Calculated properties

When I4/mmm K2HgO2(001) with a Pm-3m LaMg(100) overlayer is calculated with r2SCAN+rVV10 with HSE06 band edges (remark: this method failed a lab check: a barrier's change between two metals on one substrate), the n-type Schottky barrier height is 2.60 eV and the p-type Schottky barrier height is 0.69 eV.

We ran r2SCAN+rVV10 on Ia-3d Y3Al5O12(100) with a Pm-3n Nb3Pt(100) overlayer and found that its shortest interatomic distance across the interface is 2.00 angstrom and its potential step due to the interface dipole is 1.15 eV.

We ran r2SCAN with HSE06 band edges on ZrGa on top of 4H-SiC(000-1) (remark: this method failed its lab check) and found that its n-type Schottky barrier height is 1.94 eV and its p-type Schottky barrier height is 1.20 eV.

When a film of Os(0001) on YOF(0001) is calculated with r2SCAN+rVV10 with HSE06 band edges, the n-type Schottky barrier height is 3.31 eV.

We ran r2SCAN with HSE06 band edges on PdGa on 3C-SiC(001) (remark: this method failed its lab check) and found that its n-type Schottky barrier height is 0.57 eV and its p-type Schottky barrier height is 1.65 eV.

We ran r2SCAN+rVV10 on a stack of two Ag2IF(H2O) monolayers and found that its work of separation W_sep is 0.569 J/m², its shear stiffness per unit area is 26.0 GPa/nm and its interlayer gap d_gap (nucleus to nucleus) is 0.514 angstrom.

We ran r2SCAN+rVV10 on P6_3/mmc AgCoO2(10-10) with a F-43m SiGe(110) overlayer and found that its W_sep is 1.67 J/m², its shortest interatomic distance across the interface is 1.70 angstrom and its potential step due to the interface dipole is 0.11 eV.

When the F-43m BN(100)/I-42m Zr3GeO8(001) heterojunction is calculated with r2SCAN+rVV10 with HSE06 band edges, the valence band offset (BN relative to Zr3GeO8) is 2.17 eV and the conduction band offset (BN relative to Zr3GeO8) is 2.25 eV.

We ran r2SCAN+rVV10 on Fm-3m ScAs(100) on P63/mmc LaSeF(10-10) (remark: this method failed a lab check: work of separation) and found that its W_sep is 0.56 J/m².

We ran r2SCAN+rVV10 on a film of TiN(001) on BaF2(111) and found that its metal–substrate distance is 2.05 angstrom.

We ran r²SCAN on LaS on top of AlGaN2(0001) and found that its interfacial energy γ is 1.25 J/m².

We ran r²SCAN on PtGe on top of AlGaAs2(110) and found that its interfacial energy γ is 0.78 J/m².